DFT results

crystal, symmetry, case, theory, result
(100)-oriented Cu5Mg surface, "C2/m, No. 12", 7.8 Å slab, r2SCAN, mean distance to the nearest neighbour 2.481 Å; distance between the film's outermost nuclei 6.261 Å; shortest distance between two atoms 2.411 Å
Cd2Te5Zn3, "R3m, No. 160", "substitutional As on the Te site (As(Te)) (site 4 of 5), sublattice concentration 1/20", r2SCAN, substitution energy 1.4 eV
BaGe4Sb4Sr, "P2/m, No. 10", -, SevenNet-0 (machine-learned potential), bulk modulus 27 GPa
AsCu3S4, "Pmn21, No. 31", -, r2SCAN, density of states within about 0.4 eV of the Fermi level 0.115 states/eV per atom
Co2GaHf2InIr2, "P-4m2, No. 115", "substitutional Tl on the In site (Tl(In)), sublattice concentration 1/4", PBEsol, substitution energy 1.1 eV
Gd2Si2O7 (gadolinium disilicate), "P21/c, No. 14", "(010) facet, 16.5 Å slab", r2SCAN, computed band gap 4.1 eV
CdHg6Te7, "Cm, No. 8", -, HSE06, computed gap between filled and empty levels 0.077 eV
HfO4Sn, "Cmmm, No. 65", -, HSE06, computed widest gap near the Fermi level 4.095 eV; computed gap between filled and empty levels 4.095 eV